First-principles data

When hexagonal Mg2Ni is calculated with r2SCAN meta-GGA, the temperature coefficient of resistance (TCR) at 300 K is 0.36 % per K, the 77 K resistivity is 3.2 μΩ·cm, the resistivity of a 8 nm nanowire along the most favorable of the three axes at 300 K is 28 μΩ·cm, the current-weighted average electron MFP ⟨ℓ⟩ at 300 K is 8.3 nm, the τ_Drude (300 K) is 15 fs and the Wiedemann–Franz estimate of κ_e at T = 300 K is 38 W/mK.
We ran r2SCAN meta-GGA on Ni1 Si1 (No. 59) and found that its temperature coefficient of resistance (TCR) at 300 K is 0.39 % per K, its 77 K resistivity is 1.2 μΩ·cm, its resistivity of a 8 nm nanowire along the most favorable of the three axes at 300 K is 16 μΩ·cm, its current-weighted average electron MFP ⟨ℓ⟩ at 300 K is 15 nm, its τ_Drude (300 K) is 20 fs and its Wiedemann–Franz estimate of κ_e at T = 300 K is 76 W/mK.
When Pt1 Sb1 Se1 (No. 198) is calculated with PBEsol with spin–orbit coupling, the temperature coefficient of resistance (TCR) at 300 K is 0.35 % per K, the 77 K resistivity is 9.3 μΩ·cm, the resistivity of a 8 nm nanowire along the most favorable of the three axes at 300 K is 85 μΩ·cm, the current-weighted average electron MFP ⟨ℓ⟩ at 300 K is 5.8 nm, the τ_Drude (300 K) is 9.3 fs and the Wiedemann–Franz estimate of κ_e at T = 300 K is 15 W/mK.
When half-Heusler MgAuSn (F-43m) is calculated with r2SCAN meta-GGA, the temperature coefficient of resistance (TCR) at 300 K is 0.35 % per K, the 77 K resistivity is 1.3 μΩ·cm, the resistivity of a 8 nm nanowire along the most favorable of the three axes at 300 K is 20 μΩ·cm, the current-weighted average electron MFP ⟨ℓ⟩ at 300 K is 17 nm, the τ_Drude (300 K) is 14 fs and the Wiedemann–Franz estimate of κ_e at T = 300 K is 99 W/mK.
When tetragonal WSi2 is calculated with r2SCAN meta-GGA, the temperature coefficient of resistance (TCR) at 300 K is 0.41 % per K, the 77 K resistivity is 0.98 μΩ·cm, the resistivity of a 8 nm nanowire along the most favorable of the three axes at 300 K is 24 μΩ·cm, the current-weighted average electron MFP ⟨ℓ⟩ at 300 K is 51 nm, the τ_Drude (300 K) is 64 fs and the Wiedemann–Franz estimate of κ_e at T = 300 K is 71 W/mK.
When Ge2 Ho1 Pd2 (No. 139) is calculated with r2SCAN meta-GGA, the temperature coefficient of resistance (TCR) at 300 K is 0.35 % per K, the 77 K resistivity is 4.3 μΩ·cm, the resistivity of a 8 nm nanowire along the most favorable of the three axes at 300 K is 19 μΩ·cm, the current-weighted average electron MFP ⟨ℓ⟩ at 300 K is 5.9 nm, the τ_Drude (300 K) is 7.5 fs and the Wiedemann–Franz estimate of κ_e at T = 300 K is 34 W/mK.
When Nd1 Tl1 (No. 221) is calculated with r2SCAN meta-GGA, the temperature coefficient of resistance (TCR) at 300 K is 0.34 % per K, the 77 K resistivity is 8.3 μΩ·cm, the resistivity of a 8 nm nanowire along the most favorable of the three axes at 300 K is 74 μΩ·cm, the current-weighted average electron MFP ⟨ℓ⟩ at 300 K is 11 nm, the τ_Drude (300 K) is 11 fs and the Wiedemann–Franz estimate of κ_e at T = 300 K is 20 W/mK.
We ran r2SCAN meta-GGA on Ca2MgPt2 (Immm) and found that its temperature coefficient of resistance (TCR) at 300 K is 0.35 % per K, its 77 K resistivity is 1.7 μΩ·cm, its resistivity of a 8 nm nanowire along the most favorable of the three axes at 300 K is 19 μΩ·cm, its current-weighted average electron MFP ⟨ℓ⟩ at 300 K is 17 nm, its τ_Drude (300 K) is 20 fs and its Wiedemann–Franz estimate of κ_e at T = 300 K is 78 W/mK.